Calculated properties

optB88-vdW//rev-vdW-DF2 gives the reaction Mo((CH3)3CN)2(N(CH3)2)2* → Mo((CH3)3CN)2(N(CH3)2)* + N(CH3)2* on Mo(321) precovered with 5.4 Si per nm² (1.67 nm² cell) (remark: the same calculation in rev-vdW-DF2 missed its lab check on clean surfaces' barriers) an E$_{a}$ from the adsorbed reactant of 0.08 eV, a TS energy vs. gas-phase reactant of -2.85 eV and a TS energy shift, covered minus clean surface, gas-referenced of 1.53 eV.
r²SCAN+rVV10//rev-vdW-DF2 predicts that the surface reaction Ru(PF$_{3}$)$_{5}$(ads) → Ru(PF$_{3}$)$_{4}$(ads) + PF$_{3}$(ads) on Ru(0001) at an initial PF$_{3}$ coverage of 1.9 nm⁻² (surface cell area 1.59 nm²) (remark: the same calculation in rev-vdW-DF2 missed its lab check on clean surfaces' barriers; the saddle is mainly another motion than the bond's breaking; further bonds break past the saddle) has an E$_{a}$ from the adsorbed reactant of 0.04 eV.
optB88-vdW//rev-vdW-DF2 gives the elementary step CO$_{2}$* → CO* + O* on CO-precovered Rh(211) (9.4 CO/nm²) (surface cell area 1.07 nm²) (remark: the same calculation in rev-vdW-DF2 missed its lab check on clean surfaces' barriers) an E$_{a}$ from the adsorbed reactant of 1.40 eV, an activation barrier for the back reaction starting from separately adsorbed products of 0.90 eV and a TS energy vs. gas-phase reactant of 1.17 eV.
RPBE//rev-vdW-DF2 gives Ir(CH$_{2}$CHCH$_{2}$)(CO)$_{3}$* → Ir(CH$_{2}$CCH$_{2}$)(CO)$_{3}$* + H* on Ir(111) precovered with 5.6 NH/nm² (surface cell area 1.61 nm²) (remark: a bond is so stretched that an adsorbate may be little more than its pieces; a ligand is bound by another atom than usual; the layer rearranges into a higher form than its reference, and a lower one may exist; an adsorbed state may be short-lived; the layer has a lower arrangement that the search missed; the search may have missed a lower arrangement of the layer) an E$_{a}$ from the adsorbed reactant of 0.49 eV.